Within DFT-r2SCAN, SnTaO3 [C2] is found to have a magnetization M of 0.0 Bohr magnetons per atom.

Within DFT-r2SCAN, FeCo [Fd-3m] is found to have a magnetization M of 2.3 Bohr magnetons per atom. Measurements on FeCo (CuZn type, Pm-3m) find a saturation moment per atom of 2.35 μB (0 K, ordered state).

ZrTiTe4 [P2/m] was studied in vdW-DF3-opt2, where its magnetization M equals 0.0 Bohr magnetons per atom.

Within r2SCANh, In2Ti2O7 [Fd-3m] is found to have a magnetization M of 0.0 Bohr magnetons per atom.

SrP [P-62m] was studied in r2SCAN+rVV10, where its magnetization M equals 0.0 Bohr magnetons per atom.

Within DFT-HSE06, Ca5Ta4O15 [P-3c1] is found to have a magnetization M of 0.0 Bohr magnetons per atom.

Within r2SCAN+rVV10, La2ZnBi4 [P-4m2] is found to have a magnetization M of 0.0 Bohr magnetons per atom.

DyTl7 [Fm-3m] was studied in DFT-r2SCAN (remark: 4f moments left out), where its magnetization M equals 0.0 Bohr magnetons per atom.